First-principles data

We ran r2SCAN on Rh6CuAl5 in Cmmm and found that its volume is 13.1 Å³/atom.
When intermetallic Ta$_3$Mn$_7$FeAl in P3m1 is calculated with r²SCAN+rVV10, the density of states within about 0.4 eV of the Fermi level is 0.858 states/eV per atom, the spin polarisation near the Fermi level is 27.93 % and the largest spin moment on one atom is 1.915 μB.
When a platinum dopant on a rhenium site (Pt$_{Re}$) in ReSTe in I$\bar{4}$m2 (1/8 substitution) is calculated with HSE06 (remark: doubtful: it includes the strain energy of another functional's geometry), the substitution energy is 1.36 eV.
When a strontium dopant on an ytterbium site (Sr$_{Yb}$) in zircon-type ytterbium orthovanadate (1/6 substitution) is calculated with HSEsol, the net spin moment of the cell is 6 μB and the largest spin moment on one atom is 1.181 μB.
When a titanium dopant on a manganese site (Ti$_{Mn}$) in chromium manganese arsenide (CrMnAs) in P4/nmm (1/8 substitution) is calculated with PBEsol (remark: doubtful), the lattice constant a is 3.599 Å, the lattice constant c is 6.102 Å, the mean distance from the doped site to its 9 nearest neighbours is 2.650 Å and the change in volume per atom is 1.265 %.
When the intermetallic Pt$_2$Ni$_3$Al$_5$ (110) surface in P2/m (t$_{film}$ = 5.4 Å) is calculated with PBEsol, the density of states within about 0.2 eV of the Fermi level is 0.515 states/eV per atom.
When VNi2Si3 in R3m is calculated with r2SCAN, the lattice constant a is 3.766 Å and the lattice constant c is 19.32 Å.
We ran PBEsol on intermetallic V$_2$Pt$_3$Zn in P4/mmm and found that its elastic constant C33 is 356.9 GPa, its elastic constant C44 is 126.5 GPa, its Poisson's ratio (Hill average) is 0.284, its longitudinal speed of sound in a polycrystal is 5.173 km/s, its transverse speed of sound in a polycrystal is 2.839 km/s and its elastic Debye temperature is 392.3 K.